DFT results

| compound | symmetry | functional | formation energy [eV/atom] |
|---|---|---|---|
| monoclinic ordered PtSi0.25Ge0.75 | Pm | MACE-MPA-0 (machine-learned potential) | -0.53 |
| MnGa | P213 | PET-OMat-S (machine-learned potential) | -0.06 |